Computed values

Pd7SnSb2 [I4/mmm, No. 139], V(Pd)^{×} defect (8-fold site), 30 atoms per supercell, pure elements as reference by PET-MAD-S 1.6 (machine-learned potential) -> formation energy 0.9 eV